Calculated properties

| formula | space group | theory | reflectivity at 450 nm [%] | reflectivity at 550 nm [%] | reflectivity at 633 nm [%] | reflectivity at 650 nm [%] |
|---|---|---|---|---|---|---|
| GaCa2N | P2_1/m, No. 11 | r2SCAN | 33 | 34 | 36 | 38 |
| ZnCu2Y3 | P-3m1, No. 164 | r2SCAN | 36 | 42 | 45 | 46 |
| BaCuSn2S4 | Cmcm | r2SCAN | 39 | 30 | 26 | 26 |
| Y2SbS | R-3m | r²SCAN+rVV10 | 34 | 27 | 29 | 30 |
| GaTi4C2 | Cmcm, No. 63 | r2SCAN | 46 | 49 | 47 | 46 |
| Ag2YCa2 | P4/mbm, No. 127 | r2SCAN | 64 | 62 | 66 | 66 |
| Cu2Ni3Y | P6/mmm, No. 191 | r2SCAN | 54 | 60 | 66 | 66 |
| Ca2Cu3ZnSi4 | P-4m2 | r2SCAN | 42 | 46 | 44 | 44 |
| Ni7Sc3Si4 | C2/m, No. 12 | r2SCAN | 50 | 53 | 56 | 56 |
| Yb2EuSbBr3 | P4/mmm, No. 123 | r²SCAN+rVV10 | 20 | 21 | 19 | 19 |
| AlNi5 | P-62m, No. 189 | r2SCAN | 56 | 64 | 66 | 67 |
| SnZn2AuBa | I4mm, No. 107 | r2SCAN | 54 | 59 | 56 | 56 |